First-principles data

1. CuPt2Sr2 (space group Immm): r2SCAN meta-GGA a-axis plasma energy 4.1 eV, plasma frequency along the b axis 5.0 eV, ωp (E ∥ c) 3.2 eV